First-principles data

crystal & symmetry & system & method & surface energy per unit area [J m-2] \\
\hline
Cr3Rh4(1 0 0) & I4/mmm, tetragonal & 6.6 Å slab & PET-OMat-S (machine-learned potential) & 2.4 \\
LaAg2SnGe(1 0 0) & I4mm, tetragonal & 8.8 Å slab & DFT (PBEsol) & 1.2 \\